Computed values

1. gas-phase bond cleavage of the PdI cation yielding Pd + I⁺: ωB97M-V//ωB97X-D3(BJ) (remark: not checked against measurements; includes a large, rough spin-orbit shift; a ground state's spin is unsure) fragmentation energy at 0 K 3.56 eV
2. gas-phase dissociation Nb(NtBu)H⁻ → NbH⁻ + NtBu: ωB97M-V//ωB97X-D3(BJ) (remark: not checked against measurements; a ground state's spin is unsure) fragmentation energy at 0 K 5.36 eV
3. gas-phase dissociation Al(EtCp)Me2⁻ (rearranged) → AlMe2⁻ + EtCp: ωB97M-V//ωB97X-D3(BJ) (remark: not checked against measurements; the ion is at best metastable) fragmentation energy at 0 K 2.37 eV
4. Cl⁻ + SnClI dissociation channel of isolated SnCl2I⁻: ωB97M-V//ωB97X-D3(BJ) (remark: not checked against measurements) fragmentation energy at 0 K 2.44 eV
5. dissociation of Mo(OAc)3⁺ into Mo(OAc)2⁺ and OAc in the gas phase: ωB97M-V//ωB97X-D3(BJ) (remark: not checked against measurements) fragmentation energy at 0 K 4.31 eV
6. Cl atom loss from gas-phase CoCl(CO)2⁻ to give Co(CO)2⁻: ωB97M-V//ωB97X-D3(BJ) (remark: not checked against measurements; unsure, as CCSD(T) disagrees; spin-contaminated; a ground state's spin is unsure) fragmentation energy at 0 K 4.81 eV
7. gas-phase dissociation SiMe2(NHtBu)⁻ → SiMe(NHtBu) + CH3⁻: ωB97M-V//ωB97X-D3(BJ) (remark: not checked against measurements) fragmentation energy at 0 K 2.79 eV
8. MoSCl⁺ → Cl⁺ + MoS in the gas phase: ωB97M-V//ωB97X-D3(BJ) (remark: not checked against measurements) fragmentation energy at 0 K 9.17 eV
9. gas-phase dissociation SiPh(OMe)3⁺ → Si(OMe)3⁺ + Ph: ωB97M-V//ωB97X-D3(BJ) (remark: not checked against measurements) fragmentation energy at 0 K 1.94 eV
10. gas-phase dissociation GaMe2(NC4H8)⁻ → GaMe(NC4H8)⁻ + CH3, ligand: pyrrolidino: ωB97M-V//ωB97X-D3(BJ) (remark: not checked against measurements; the ion is at best metastable) fragmentation energy at 0 K 1.79 eV
11. gas-phase dissociation TMCTS⁺ → C3H13O4Si4⁺ (SMILES C[SiH]1O[SiH]O[SiH](C)O[SiH](C)O1) (rearranged) + CH3, parent molecule: 2,4,6,8-tetramethylcyclotetrasiloxane: ωB97M-V//ωB97X-D3(BJ) (remark: not checked against measurements) fragmentation energy at 0 K 0.16 eV
12. the gas-phase dissociation SnH(OMe)⁺ → SnH + OCH3⁺ (rearranged): ωB97M-V//ωB97X-D3(BJ) (remark: not checked against measurements) fragmentation energy at 0 K 1.80 eV
13. the gas-phase dissociation MoO2I⁻ → MoOI + O⁻: ωB97M-V//ωB97X-D3(BJ) (remark: not checked against measurements; unsure, as CCSD(T) disagrees) fragmentation energy at 0 K 7.37 eV
14. gas-phase F-loss channel [CF3Cl]⁺ → [CF2Cl]⁺ + F: ωB97M-V//ωB97X-D3(BJ) (remark: not checked against measurements) fragmentation energy at 0 K 1.41 eV
15. gas-phase I-loss channel [CdI2]⁺ → [CdI]⁺ + I: ωB97M-V//ωB97X-D3(BJ) (remark: not checked against measurements) fragmentation energy at 0 K 1.47 eV
16. gas-phase F-loss channel [VOF2]⁺ → [VOF]⁺ + F: ωB97M-V//ωB97X-D3(BJ) (remark: not checked against measurements) fragmentation energy at 0 K 3.83 eV
17. gas-phase dissociation SiCl(OEt)⁻ → Si(OEt) + Cl⁻: ωB97M-V//ωB97X-D3(BJ) (remark: not checked against measurements) fragmentation energy at 0 K 1.49 eV
18. gas-phase dissociation SnMe3(NEt2)⁺ → SnMe3⁺ + NEt2: ωB97M-V//ωB97X-D3(BJ) (remark: not checked against measurements) fragmentation energy at 0 K 2.11 eV
19. gas-phase dissociation InMe2(CH2SiMe3)⁺ → InMe2⁺ + CH2SiMe3: ωB97M-V//ωB97X-D3(BJ) (remark: not checked against measurements) fragmentation energy at 0 K 0.92 eV
20. gas-phase dissociation ZrPhCl3⁺ → ZrCl3 + Ph⁺: ωB97M-V//ωB97X-D3(BJ) (remark: not checked against measurements) fragmentation energy at 0 K 2.58 eV
21. H atom loss from gas-phase CoHCl⁻ to give CoCl⁻: ωB97M-V//ωB97X-D3(BJ) (remark: not checked against measurements) fragmentation energy at 0 K 3.33 eV
22. SiHI2⁺ → I⁺ + SiHI in the gas phase: ωB97M-V//ωB97X-D3(BJ) (remark: not checked against measurements) fragmentation energy at 0 K 4.71 eV
23. the gas-phase dissociation Ru(allyl)Br⁺ → Ru(allyl)⁺ + Br: ωB97M-V//ωB97X-D3(BJ) (remark: not checked against measurements; a ground state's spin is unsure) fragmentation energy at 0 K 2.08 eV
24. the gas-phase dissociation SnH3Cl⁺ → SnH3 + Cl⁺: ωB97M-V//ωB97X-D3(BJ) (remark: not checked against measurements) fragmentation energy at 0 K 6.28 eV
25. gas-phase dissociation MoCp2(NH2)⁻ → MoCp(NH2) + Cp⁻: ωB97M-V//ωB97X-D3(BJ) (remark: not checked against measurements) fragmentation energy at 0 K 2.27 eV
26. the gas-phase dissociation Ir(MeCp)(chd)⁺ → Ir(chd) + MeCp⁺, chd: 1,3-cyclohexadiene: ωB97M-V//ωB97X-D3(BJ) (remark: not checked against measurements; a ground state's spin is unsure) fragmentation energy at 0 K 6.93 eV
27. gas-phase H-loss channel [MoHF]⁺ → [MoF]⁺ + H: ωB97M-V//ωB97X-D3(BJ) (remark: not checked against measurements) fragmentation energy at 0 K 2.01 eV
28. gas-phase dissociation MoMe3⁻ → MoMe2 + CH3⁻: ωB97M-V//ωB97X-D3(BJ) (remark: not checked against measurements; a ground state's spin is unsure) fragmentation energy at 0 K 2.81 eV
29. the gas-phase dissociation GaH3⁻ → GaH2⁻ + H: ωB97M-V//ωB97X-D3(BJ) (remark: not checked against measurements) fragmentation energy at 0 K 2.47 eV
30. gas-phase dissociation IrCp(OH2)⁻ (in loosely held pieces) → IrCp⁻ + H2O: ωB97M-V//ωB97X-D3(BJ) (remark: not checked against measurements) fragmentation energy at 0 K 0.46 eV
31. the gas-phase dissociation RhCp(C2Me2)(CO)⁺ → RhCp(CO)⁺ + MeC≡CMe, C2Me2: 2-butyne: ωB97M-V//ωB97X-D3(BJ) (remark: not checked against measurements) fragmentation energy at 0 K 1.82 eV
32. gas-phase dissociation InCl2(OPh)⁺ → InCl(OPh) + Cl⁺: ωB97M-V//ωB97X-D3(BJ) (remark: not checked against measurements) fragmentation energy at 0 K 8.79 eV